Computed values

| Crystal | Symmetry | Functional | Volume per atom [Å³ per atom] |
|---|---|---|---|
| CdZnO2 | Cmmm | PBEsol | 14.4 |
| monoclinic InGa₂AlP₄ | Cm | r2SCAN | 21.6 |